{"formula": "rock-salt MgS", "sg": "Fm-3m, #225", "xc": "DFT (PBE)", "calculated bandgap [eV]": 2.82}
{"formula": "ordered In0.5Ga0.5Sb(11-20) surface", "sg": "P3m1, #156", "case": "t_film = 9.1 Å", "xc": "HSE06 hybrid DFT", "electron affinity [eV]": 3.65}
{"formula": "Fe3Co3NiPd2", "sg": "P31m", "xc": "DFT (PBE)", "remark": "doubtful: it includes the strain energy of another functional's geometry", "formation energy referenced to the P3m1 phases of FeCoPd and FeCoNi [meV atom⁻¹]": 10.60}
{"formula": "Cu5PtNi2Co4", "sg": "Pmm2, #25", "xc": "r2SCAN meta-GGA", "electronic density of states near the Fermi level (within about 0.4 eV) [states/eV per atom]": 0.767, "spin polarization P close to the Fermi level [%]": -56.88, "largest local magnetic moment (spin contribution) [μ_B]": 2.013}
{"formula": "CoFeMn", "sg": "I4mm, #107", "case": "Au substitutional on Co, dopant: Au, 11.1%", "xc": "DFT (PBEsol)", "remark": "doubtful", "lattice parameter a [Å]": 2.445, "c [Å]": 10.52, "average nearest-neighbor distance at the 12-coordinate dopant site [Å]": 2.529, "change in cell volume per atom [%]": 3.209}
{"formula": "ordered W0.5Mo0.5S2", "case": "In substitutional on Mo in a sheet, doped with 16.7% indium, biaxially strained in-plane by +1%", "xc": "HSE06@PBE", "remark": "doubtful", "electron affinity [eV]": 4.87}
{"formula": "FeRuCe2Si2", "sg": "P-4m2, #115", "xc": "DFT (PBEsol)", "net magnetization [μ_B/atom]": 0.09}
{"formula": "ordered Sn0.5Ge0.5S0.5Se0.5", "sg": "R3m, #160", "case": "neutral Sn antisite on the S site, 28-atom supercell, elemental reference states", "xc": "PET-MAD-S 1.6 (machine-learned potential)", "remark": "doubtful: it relaxed to a cell whose proportions differ from the given one's by over 8%", "formation energy [eV]": 2.10}
{"formula": "ordered Ga0.5In0.5N(10-10) surface", "sg": "R-3m, #166", "case": "t_film = 4.5 Å", "xc": "DFT (PBEsol)", "work function [eV]": 5.03}
{"formula": "ordered Ga0.8Al0.2P", "sg": "Imm2, #44", "case": "neutral missing Ga atom (site 2 of 2), 30 atoms per supercell", "xc": "DFT (PBEsol)", "remark": "doubtful", "total magnetic moment per cell [μ_B]": 0.157, "largest local magnetic moment (spin contribution) [μ_B]": 0.029}
{"formula": "GaSc2N3", "sg": "P-3m1, #164", "xc": "PW91", "remark": "doubtful: it includes the strain energy of another functional's geometry", "formation energy per atom [eV per atom]": -1.52}
{"formula": "AgCa(100) surface", "sg": "Cmcm, #63", "case": "t_film = 8.2 Å", "xc": "DFT (PBE)", "average nearest-neighbour interatomic distance [Å]": 2.987, "height difference between the highest and lowest nuclei in the film [Å]": 5.951, "shortest interatomic distance [Å]": 2.845}